HSE06 gives IrPS [P213] (+1.2% uniaxial strain along [001]) a lowest optical phonon at the zone centre (negative if imaginary) of 141.6 cm⁻¹.
rev-vdW-DF2 gives Pb2S3 [C2/m] a calculated band gap of 0.0 eV.
rVV10 predicts that TiZr2S2Se4 [C2/m] ((010) biaxial strain, ε = +2.25%) has a lattice constant a of 13.95 Å, a lattice constant b of 3.686 Å, a lattice constant c of 9.009 Å, a density of 4.533 g/cm³, a mean distance to the nearest neighbour of 2.599 Å and a shortest distance from Zr to its first shell of neighbours of 2.572 Å.
mBJ predicts that MgCd2Zn2Te5 [I-4m2] has a mean electron mass of 0.17 m_e.